compound, system, functional, remark, initial-state Ga 1s binding-energy shift (relative to its element's mean in the defect-free film) [eV], initial-state Ga 1s binding-energy shift (relative to the same atom without the defect) [eV]
amorphous Ga-Zn oxide (Ga:Zn = 2:1), "Ga atom (bonded to 4 O; 2.62 Å from the defect) at interstitial H (charge +1; as a hydroxyl; nearest metals Ga at 2.4 Å, Zn at 2.4 Å, Ga at 2.6 Å, Ga at 3.1 Å and Ga at 3.3 Å)", r2SCAN, "not checked against measurements; a learned potential made the glass; without the cell's charged background, about 0.2 eV higher per unit of positive charge; with the core hole its sign may differ", 0.06, 0.15
amorphous In-Ga-Zn-O (In:Ga:Zn = 1:4:1), "Ga atom (bonded to 4 O; 2.42 Å from the defect) at interstitial H (charge +1; as a hydroxyl; nearest metals Ga at 2.4 Å, Ga at 2.4 Å, Ga at 2.8 Å, Zn at 3.0 Å and Ga at 3.1 Å)", r2SCAN, "not checked against measurements; a learned potential made the glass; without the cell's charged background, about 0.2 eV higher per unit of positive charge; with the core hole its sign may differ", 0.38, 0.38